Calculated properties

r²SCAN ΔSCF on r²SCAN+rVV10 geometries predicts that a Co atom (bonded to 7 C, and to Ga of the surface) of intact adsorbed CoCp(CO)2 on clean a-InGaZnO4 slab (θ = 0.86 nm⁻²) (remark: its lab check passed, but had no case like this; one small patch, and a learned potential made the glass; its calibration, in a metal, may not carry over; a bond of the surface opens; less sure for a transition metal in a compound) has a Co 2p3/2 BE (vs. E_vac of the adsorbate-free surface, one-point calibration to experiment) of 786.49 eV. r²SCAN+rVV10 gives the reaction Mo(NtBu)2(NMe2)* + H2 → MoH(NtBu)2* + HNMe2 on methylated amorphous SiO2 (a model of SiOCH), with 2.8 Si-CH3 and 1.4 OH per nm², carrying the product of O-H* + Mo(NtBu)2(NMe2)2 → O-Mo(NtBu)2(NMe2)* + HNMe2 (surface cell area 1.45 nm²) (remark: not checked against measurements; one patch of a glass that a learned potential made; the reference surface relaxed to a lower form; the slab may have a lower form) an energy barrier with respect to the adsorbed state of 1.28 eV, a transition-state energy relative to the separated reactants of 1.21 eV, an energy of the adsorbed products relative to the separated reactants of -0.38 eV, a reaction energy to the fully separated products, referenced to the separated reactants of 0.76 eV and a ΔE_des (gaseous product) of 1.15 eV.